Compound  Space group  System  Functional  Remark  Result
one Co adatom at the triangular-microfaceted B step of the Ti(0001) surface  -  -  transition-state theory on PBEsol  the same calculation in r2SCAN+rVV10 missed its lab check on barriers; the program warned about an electronic state; the prefactor is assumed, and may be tenfold off  exchange rate per path for step descent at 25 °C 2.4e+08 s⁻¹; exchange rate per path for step descent at 100 °C 1.6e+09 s⁻¹; exchange rate per path for step descent at 250 °C 1.4e+10 s⁻¹; exchange rate per path for step descent at 400 °C 4.7e+10 s⁻¹
the gas-phase protolysis WO2(NH2)Cl + NH3 → WO2(NH2)2 + HCl  -  -  PBE0-D3(BJ)//ωB97X-D3(BJ)  the same calculation in ωB97M-V missed its lab check on transition metals' reaction enthalpies  H(products) − H(reactants) at 298 K 54.6 kJ/mol
Ni2Si  Pnma, No. 62  Na interstitial (Na_{i})  optB86b-vdW on r²SCAN geometries  not checked against measurements; the whole cell distorts, so it may depend on the cell's size; it pushes an atom of Ni off its site  dissolution energy of Na, referenced to bulk Na 5.04 eV
amorphous phase of HfSiO4  -  reaction Si-O + NH3 → Si-NH2 + H-O of one molecule with one Si-O bond, at one 1.59 Å bond picked for a low transition state, with the attacked Si bonded to 4 O, and the leaving O to 1 Si and 1 Hf at an angle of 117° to the bond  rev-vdW-DF2 on r²SCAN+rVV10 geometries  barely checked against measurements; a learned potential made the glass; other bonds change too; probably about 0.2 eV too low, to judge by coupled cluster on molecules; the search is unsure in glasses with a metal; includes the molecule's move from another atom, where it may react more easily; the attacked bond doesn't fully break  activation energy relative to the molecule's lowest-energy state next to the bond 1.62 eV